orthorhombic As1 O5 Sb1 (space group P2₁2₁2₁, No. 19), (011)-oriented surface, terminated by O over O, As and O | DFT (r2SCAN) | surface energy 1.4 J/m²
Pd2Si (space group Pnma), (210) surface, ending in Si over Pd | DFT (r2SCAN) | surface energy 1.4 J/m²
CaAl12O19 (space group P63/mmc), (10-10) surface, ending in Ca (out of CaAl6O2) over O, half a plane of O, Al6O2 (out of CaAl6O2) and 2 O | DFT (r2SCAN) | surface energy 2.1 J/m²
BaAgAsS3 (space group C2/m), (11-1) surface, ending in half a plane of S over As | r2SCAN+rVV10 | surface energy 0.4 J/m²